Calculated properties

| crystal | system | theory | remark | result |
|---|---|---|---|---|
| low-density a-InGaZnO4 (ρ = 5.53 g/cm³) | O atom (neighbours Ga at 1.81 Å (which has 4 O), Zn at 1.99 Å (4 O), In at 2.06 Å (4 O); 1.8 Å from the defect) at an O vacancy (charge +2; the missing O was bonded to 3 In and 1 Ga; nearest metals Ga at 2.1 Å, In at 2.4 Å, In at 2.4 Å, In at 2.6 Å and In at 3.1 Å) | HSE06 ΔSCF on r2SCAN geometries | not checked against measurements; a learned potential made the glass; without the cell's charged background, about 0.2 eV higher per unit of positive charge | O 1s chemical shift in binding energy, referenced to the average of all O sites in the defect-free film 0.90 eV |
| α-cristobalite SiO2(101) with 4.9 single silanols per nm² | band of the rock of CH3 bonded to C (mixed with the rock of CH3 bonded to N; the highest in wavenumber of 3 such; 5 modes per cell) at the reacting site after the step O-H* + Hf(NEtMe)4 → O-Hf(NEtMe)3* + HNEtMe, 1.6 nm² cell | rev-vdW-DF2 | such values missed their lab check in r2SCAN+rVV10; the product may have lower forms | mean harmonic wavenumber weighted by IR intensity 1043 cm^-1 |